DFT results

| Compound | Space group | System | Method | Remark | Result |
|---|---|---|---|---|---|
| monoclinic Hg4Zn6SeSTe8 | Cm | - | PET-MAD-S 1.6 (machine-learned potential) | - | average volume per atom 29.6 Å^3/atom |
| tetragonal Mg4Pt5Cu | P4/mmm | neutral interstitial B atom (B_i), 40 atoms per supercell | SOGGA | - | N(E) within ~0.4 eV of EF 0.235 states/eV per atom |
| orthorhombic K2AuSb | Cmcm | neutral Au-on-K antisite (Au_K), 32 atoms per supercell | HSE | - | theoretical largest gap near EF 1.490 eV; theoretical HOMO-LUMO gap 1.490 eV |
| cubic Mn4Rh3AuSb4 | P-43m | - | SevenNet-l3i5 (machine-learned potential) | - | Voigt–Reuss–Hill shear modulus 22.24 GPa; E_Hill 62.07 GPa; Γ-point frequency of the computational cell's topmost phonon branch 211.0 cm^-1; ΔE_mix vs. F-43m MnRhSb and F-43m MnAuSb -17.12 meV atom⁻¹; ν (Hill average) 0.395; aggregate compressional wave velocity VP 3.878 km/s |
| hexagonal Sc4SnBiN2 | P-6m2 | neutral Sc-on-Bi antisite (Sc_Bi), 32 atoms per supercell | r2SCAN+SOC | - | N(E) within ~0.4 eV of EF 0.501 states/eV per atom |
| Y6AsP4Bi | C2/m | - | HSE | doubtful: it includes the strain energy of another functional's geometry | ΔE_mix vs. C2/m Y6As5Bi and C2/m Y6P5Bi 3.339 meV atom⁻¹ |
| monoclinic Cu4Zr2Te5S | Cm | - | PET-OMAD-S (machine-learned potential) | - | bulk modulus K 46 GPa |
| CsInBr3 | R-3 | (10-10) surface, 7.0 Å film | GGA-PBEsol | - | E_vac − E_CBM 3.71 eV |
| monoclinic VH4O2ICl | Cm | - | PBEsol+SOC | not the ground state; doubtful | average electron effective mass 1.17 m0 |
| tetragonal Sc5Pd4Au(110) surface | P4/mmm | 9.2 Å thick film | HSE | - | N(E) within ~0.2 eV of EF 0.523 states/eV per atom |
| Ti3B4 | Immm | (010) surface, 8.1 Å film | MS-B86bl | - | N(E) within ~0.2 eV of EF 0.593 states/eV per atom |
| monoclinic Ba2SrCaSe4 | P2/m | - | GGA-PBEsol | doubtful | average electron effective mass 0.40 m0 |
| tetragonal CsRu2As2 | I4/mmm | - | r2SCAN+D3(BJ)-ATM | - | formation energy per atom -0.49 eV atom⁻¹ |
| tetragonal CdZn4Se4Te | I-4m2 | - | PET-OMAD-S (machine-learned potential) | - | bulk modulus K 57 GPa |
| Cr3GeC | Cmcm | - | GGA-PBEsol | - | N(E) within ~0.4 eV of EF 1.017 states/eV per atom; degree of spin polarisation around EF 4.32 %; maximum local spin moment 0.600 Bohr magnetons |
| tetragonal Y4InSe3 | I4/mmm | neutral vacant In site (Va_In), 32 atoms per supercell | r²SCAN | - | N(E) within ~0.4 eV of EF 0.371 states/eV per atom |